Calculations on the reaction O-H* + SiMe2Cl2 → O-SiMe2Cl* + HCl (SiMe2Cl2 = dichlorodimethylsilane) on methylated amorphous SiO₂ with 2.8 × 10¹⁴ Si-CH₃/cm² and 1.4 × 10¹⁴ OH/cm² (SiOCH model) (at a gas pressure of 10 Pa, in a 1.45 nm² simulation cell) with transition-state theory on rev-vdW-DF2//r2SCAN+rVV10 (remark: not checked against measurements; one patch of a glass that a learned potential made; the slab may have a lower form) yield an Arrhenius desorption energy E_des of the gaseous product, T = 250 °C of 0.20 eV and a log10 k_des (k_des in s⁻¹) for the gaseous product at 250 °C of 12.7.